Computed values

At the rev-vdW-DF2 level, the band of the rock of SiH3 bonded to Si (2 modes per cell) at the reacting site after the step Si2H6(g) → Si2H5* + H* (at the two atoms of one dimer (bare Si and bare Si)) on H/Si(001)-(2×1) (fully covered apart from the reacting sites) (2.4 nm² cell) (remark: not checked against measurements; the product may have lower forms) shows an infrared band strength per cell for out-of-plane polarisation of 9.8 km/mol.
At the GGA-PBEsol level, the band of the skeletal bend at C bonded to three C and N (mixed with the skeletal bend at Mo bonded to three N and O; rock of CH3 bonded to C; the 3rd highest in wavenumber of 3 such; 4 modes per cell) at the reacting site after the step O-H* + Mo(NtBu)2(NMe2)2 → O-Mo(NtBu)2(NMe2)* + HNMe2 on α-cristobalite SiO2(101) slab bearing 4.9 single silanols (≡Si-OH) per square nanometer of surface (1.6 nm² cell) (remark: not checked against measurements; the product may have lower forms; less sure, as it couples to atoms that were held; rough, from few k-points) shows an infrared intensity per cell, sum of the two in-plane polarizations of 98 km/mol.